With r2SCAN with HSE06 band edges, we obtain for the 6H-SiC(000-1)–TiTe interface (remark: this method failed its lab check) an electron barrier height of 0.47 eV and a hole barrier height of 2.44 eV.